When a rearranged form of amorphous SiO2 with free OH, after adsorbing 5.5 HCl per nm² (1.45 nm² cell) is calculated with r2SCAN+rVV10 (remark: a rebuilt layer, which a real surface needn't reach; from a provisional projection; one patch of a glass that a learned potential made), the mean ICOHP of the intact back bonds to Si before the modification (surface O bonded to 1 H of the added atoms) is -8.92 eV and the mean ICOHP of the intact back bonds to Si after the modification (surface O bonded to 1 H of the added atoms) is -8.91 eV. When the reaction H2* → 2 H* on Si-terminated CoSi2(111) precovered with 2.0 Co(Cp) per nm² (1.49 nm² cell) is calculated with rev-vdW-DF2 (remark: this method missed its lab check on clean surfaces' barriers), the activation barrier from the adsorbed reactant is 0.99 eV, the reverse activation barrier from the separately adsorbed products is 1.35 eV and the energy of the transition state relative to the gas-phase reactant is 0.90 eV. When gaseous SiCpH3⁻ (doublet, anion of: (cyclopentadienyl)silane) is calculated with ωB97X-D3(BJ) (remark: the ion is at best metastable), the smallest H-Si-H angle is 101 degrees and the largest H-Si-H angle is 108 degrees. We ran harmonic transition-state theory on rev-vdW-DF2 on the SiCl₄_ads → SiCl₃_ads + Cl_ads step on the Ru/Si-terminated surface of CsCl-type RuSi(110) (remark: this method missed its lab check on barriers; DFT didn't follow the whole path) and found that its log10 of the forward rate constant in s⁻¹ (200 °C) is 5.7, its log10 of the forward rate constant in s⁻¹ (300 °C) is 6.9, its log10 of the forward rate constant in s⁻¹ (400 °C) is 7.7, its log10 of the backward rate constant in s⁻¹ (300 °C, per site at unit coverages) is -2.6 and its log10 of the reaction probability per collision from the gas (300 °C) is -5.5. When a C atom (in C5H9O2; bonded to H, O and 2 C) of reacted acetylacetone (enol) (turned into C5H9O2 (with H from the slab, on Si)) on H–Si(110) (one Si–H bond per top-layer atom) (areal coverage of 0.80 per square nanometer) is calculated with r2SCAN ΔSCF on r2SCAN+rVV10 geometries (remark: other products may be lower), the core-level C 1s binding energy (from the vacuum level of the adsorbate-free surface, calibrated to one measured line) is 291.12 eV. When Cu replacing Hf (Cu_Hf) in monoclinic hafnium oxide (charge -1, spin 1, about C1 symmetry, nucleus: Cu with 6 O at 1.92 to 2.31 Å, part of the defect and with the most spin) is calculated with PBEsol on HSE06 geometries (remark: transition-metal guests' couplings missed their lab check; the ground state is unsure; much of the isotropic part may be the PAW potential's error; the orbital term is left out, and may be large), the isotropic ⁶³Cu hyperfine coupling a is -178 MHz. When AlCl₃ adsorbed on hydroxylated m-ZrO₂(1̄11), 4.5 bridging OH nm⁻² (adsorbed as the whole molecule, 0.75 per square nanometre) is calculated with r2SCAN+rVV10 (remark: not checked against measurements; counts from the monomer, though the vapour can be largely dimers; a bond of the surface opens), the adsorption energy (negative if bound) is -3.71 eV. We ran PW6B95-D3(BJ)//ωB97X-D3(BJ) on the vapor-phase ligand metathesis of Ni(CH₂CHCH₂)₂ with AlCl₃ giving Ni(CH₂CHCH₂)Cl and Al(CH₂CHCH₂)Cl₂ (remark: not checked against measurements; a lower saddle may exist) and found that its transition-state enthalpy at 298 K (relative to the separated reactants, singlet path, step 1 of 2) is -46.8 kJ/mol. We ran transition-state theory on optB88-vdW//r2SCAN+rVV10 on the reaction [C5H7O2]* + Mo(NtBu)2(NMe2)2 → NMe2* + [C5H7O2]Mo(NtBu)2(NMe2) (Mo(NtBu)2(NMe2)2 = bis(tert-butylimido)bis(dimethylamido)molybdenum) at a full inhibitor layer of acetylacetone (enol) (bound by Hacac + NH2* → C5H7O2* + NH3; 3.4 per nm²), less one molecule per cell, on amorphous Si3N4 with 4.3 NH2 and 4.3 NH per nm² (1.16 nm² cell, gas at 10 Pa) (remark: not checked against measurements; crowded by its periodic images; from a constrained structure, not a true saddle; its edge-sharing tetrahedra may be unusually reactive; one patch of a glass that a learned potential made; the slab has a lower form; with estimated vibrations) and found that its log10 of the rate constant of the reaction from the adsorbed state in s⁻¹ (250 °C) is -32.1. When gaseous ZrCp(NMe2)3⁺ (doublet, cation of: (cyclopentadienyl)tris(dimethylamido)zirconium) is calculated with ωB97X-D3(BJ), the shortest Zr-C distance (center to ligand) is 2.469 Å, the longest Zr-C distance (center to ligand) is 2.531 Å, the shortest Zr-N distance (center to ligand) is 1.997 Å, the longest Zr-N distance (center to ligand) is 2.270 Å, the smallest Cp-Zr-N angle is 107 degrees and the largest Cp-Zr-N angle is 120 degrees. When the electron-impact fragmentation of Te(SiH₃)₂ gas into the anion Te(SiH₃)⁻ and the cation SiH₃⁺ is calculated with r2SCAN-D4//ωB97X-D3(BJ) (remark: not checked against measurements), the thermochemical threshold energy at 0 K is 8.53 eV. We ran r2SCAN+rVV10 on oxygen-deficient tetragonal Hf₀.₅Zr₀.₅O₂ (P42/nmc), 6.25% of O sites vacant with no charge compensation (cell and ions relaxed to zero stress, single Hf₁₆Zr₁₆O₆₀ SQS cell) (remark: not checked against measurements) and found that its shortest edge of the pseudocubic cell is 5.051 Å, its middle edge of the pseudocubic cell is 5.058 Å and its longest edge of the pseudocubic cell is 5.164 Å. We ran ωB97M-V//r2SCAN+rVV10 on the ligand transfer F* + AlCl(CH3)2 → Cl* + AlF(CH3)2, which hands Cl to a top Al atom (originally bonded to 3 O and 3 F; already with 2 Cl in place of as many F) on fluorinated α-Al₂O₃(0001), θ(F) = 15.3 nm⁻² (1.37 nm² supercell) (remark: not checked against measurements; a surface atom is also pulled from its site; the product has a lower form) and found that its reaction energy (from the separated reactants to the separated products) is 1.77 eV and its desorption energy of the gaseous product is 1.62 eV. We ran HSE06-D3(BJ)//r2SCAN+rVV10 on the reaction O-H* + MoCl5 → O-MoCl4* + HCl at a full inhibitor layer of butanethiol (bound by BuSH + OH* → C4H9S* + H2O; 3.1 per nm²) on amorphous Ta₂O₅ with 4.7 OH/nm² (surface cell area 1.27 nm²) (remark: not checked against measurements; from a constrained structure, not a true saddle; one patch of a glass that a learned potential made; the reference layer relaxed to a lower form; the slab has a lower form) and found that its activation barrier (from the adsorbed state) is 0.52 eV. We ran binary-encounter-Bethe (BEB) theory on Hartree-Fock orbitals with an ωB97M-V threshold on gaseous WCl3Br2 (name: dibromotrichlorotungsten) (remark: not checked against measurements; its ionization threshold is unsure; Hartree-Fock's electronic state may differ from DFT's) and found that its total electron-impact ionization cross section at 70 eV is 20.2 Å², its total electron-impact ionization cross section at 100 eV is 19.3 Å², its total electron-impact ionization cross section at 200 eV is 15.0 Å², its total electron-impact ionization cross section at 500 eV is 8.61 Å² and its total electron-impact ionization cross section at 1000 eV is 5.17 Å². We ran r2SCAN+rVV10//rev-vdW-DF2 on the dissociation of adsorbed CH₃CH₂CH₂C into adsorbed CH₃CH₂CHC and H on Ru(101̄5) (remark: not checked against measurements) and found that its reaction energy (each species adsorbed separately) is -0.38 eV. When (N₂)_i in a-Ga₂O₃ (site: beside a void, form at q = 0: N₂ molecule, metal bonds: none on either N, E_C − E_F = 0 eV, reference: N₂(g)) is calculated with DD-PBE0 (remark: a learned potential made the glass; not checked against measurements; without dispersion; one site in one model), the formation energy (charge 0) is 1.98 eV. We ran RPBE on r2SCAN geometries on an extra Cu atom in amorphous Ti47N33O20 (relaxed from the largest voids, mean over sites) (remark: the same calculation in r2SCAN missed its lab check; a learned potential made the glass; the glass settled further at some sites; single hops understate the barrier to diffusion) and found that its barrier of the easiest single hop is 0.72 eV and its solution energy at the easiest hop's saddle (against bulk Cu) is 2.50 eV. We ran BEEF-vdW on rescaled rev-vdW-DF2 geometries on a single Cu_Al defect in the first atomic layer of IrAl(110) (Al/Ir termination) (remark: the same calculation in rev-vdW-DF2 missed its lab check on pure metals) and found that its substitution energy (Cu taken from solid Cu, Al returned to solid Al) is 1.99 eV and its segregation energy (from the like site 4.4 Å deep, negative if this site is favored) is 0.01 eV. We ran DFT-PBEsol on wurtzite AlN with 12.5% Zn and 4.17% Mo on the cation sublattice (zero stress, one Al₄₀Zn₆Mo₂N₄₈ SQS supercell, best unconstrained minimum-energy path found for switching 48 f.u.) (remark: not checked against measurements) and found that its switching barrier is 84.4 meV per formula unit. When gaseous YI2 (name: yttrium diiodide) is calculated with B2GP-PLYP-D3(BJ)//ωB97X-D3(BJ) (remark: not checked against measurements; probably a little low, as the bonds to iodine come out too short), the vertical electron affinity is 1.48 eV and the anion vertical detachment energy is 1.67 eV. We ran ωB97M-V//ωB97X-D3(BJ) on the reactant complex of the gas-phase protolysis TiCl4 + H2O2 → Ti(OOH)Cl3 + HCl (singlet) (remark: not checked against measurements) and found that its enthalpy at 298 K relative to the separated reactants is -33.5 kJ/mol. When Heusler Au₂InY (Fm3̄m, cubic) (at the r2SCAN equilibrium geometry) is calculated with LAK + Boltzmann transport with a constant mean free path (remark: not checked against measurements), the transverse orbital magnetoresistance Δρ/ρ (averaged over three axes, with field times mean free path at 100 T nm) is 1.7 %, the transverse orbital magnetoresistance Δρ/ρ (averaged over three axes, with field times mean free path at 1000 T nm) is 47 %, the longitudinal orbital magnetoresistance Δρ/ρ (averaged over three axes, with field times mean free path at 100 T nm) is 1.2 % and the longitudinal orbital magnetoresistance Δρ/ρ (averaged over three axes, with field times mean free path at 1000 T nm) is 18 %. When a Si dangling bond (backed by two Si and one O) with added F near the interface of HfO2/nitrided SiO2 on Si(001) (in the silicon, 0.4 Å away from interface 1 with SiO₂, top (001) face) is calculated with DFT-r2SCAN (remark: one site in one model; the site was built around H, so may be tight; a lower structure may be missing; not checked against measurements), the binding energy (positive if bound) relative to interstitial F 6.5 Å into the Si (Fermi level at the VBM of Si) is 2.97 eV, the binding energy (positive if bound) relative to interstitial F 6.5 Å into the Si (Fermi level at mid-gap of Si) is 3.35 eV and the binding energy (positive if bound) relative to interstitial F 6.5 Å into the Si (Fermi level at the CBM of Si) is 3.46 eV. We ran CCSD(T)//PBE0-D3(BJ) on the gas-phase reaction NHCHCHNH → NHCHCHN + H and found that its reaction enthalpy at 298 K is 382.0 kJ/mol. When the surface step TiBr₄* + H* ⟶ TiBr₃* + HBr* on C54-type TiSi₂(111) terminated by Si is calculated with harmonic transition-state theory on RPBE//rev-vdW-DF2, the log10 of the forward rate constant in s⁻¹ (200 °C, per site at unit coverages) is 3.2, the log10 of the forward rate constant in s⁻¹ (300 °C, per site at unit coverages) is 5.0, the log10 of the forward rate constant in s⁻¹ (400 °C, per site at unit coverages) is 6.3 and the log10 of the backward rate constant in s⁻¹ (300 °C, per site at unit coverages) is 9.7. When the gas-phase reaction SiF3(NHiPr) → SiF3 + NHiPr is calculated with a collision-limit estimate on CCSD(T)//PBE0-D3(BJ) (remark: not checked against measurements), the log10 of an upper bound on the high-pressure rate constant in s⁻¹ (200 °C) is -33.1, the log10 of an upper bound on the high-pressure rate constant in s⁻¹ (300 °C) is -23.9 and the log10 of an upper bound on the high-pressure rate constant in s⁻¹ (400 °C) is -17.4. We ran ωB97M-V//ωB97X-D3(BJ) on the gas-phase dissociative electron attachment e⁻ + TaO(OMe) → Ta(OMe) + O⁻ (remark: not checked against measurements; spin-contaminated) and found that its thermochemical threshold energy at 0 K is 6.53 eV. When the reaction Si-CH3 + H2S → Si-SH + CH4 of one molecule with one Si-CH3 bond in a-SiCN:H with 39 at.% H (modeled as Si₃₆N₂₂C₂₈H₅₄) (via the lowest-energy TS located among the bonds studied) is calculated with rev-vdW-DF2 on r2SCAN+rVV10 geometries (remark: barely checked against measurements; the glass is a bond-switching model; probably about 0.2 eV too low, to judge by coupled cluster on molecules; a higher saddle may lie on the way), the activation barrier (from the molecule's lowest state beside the bond) is 1.54 eV. We ran RPBE on the bcc Mo(110) / about 10 Å of melt-quenched W5Si3 / bcc Mo(110) junction (the lowest in energy of 3 small samples, listed from the bottom up, close-packed rows parallel) (remark: the same calculation in r2SCAN missed its lab check; a learned potential made the glass; the film is partly ordered) and found that its rigid work of separation (at the weakest rigid cut) is 4.22 J/m², its relaxed work of separation (at the weakest rigid cut) is 3.34 J/m², its rigid work of separation (between the lower Mo and the W5Si3) is 4.89 J/m² and its rigid work of separation (between the W5Si3 and the upper Mo) is 4.80 J/m². We ran ωB97X-D3(BJ) on gaseous MoH(SiH3O)F4 and found that its dipole moment is 1.31 D. We ran r2SCAN-D4//PBE0-D3(BJ) on the gas-phase reaction HfF4(OMe2) → HfF4 + Me2O (remark: not checked against measurements) and found that its bond dissociation enthalpy at 298 K is 83.7 kJ/mol.